Computed values

* HfTiBe2Si2 (space group P-3m1): r²SCAN B_0 147 GPa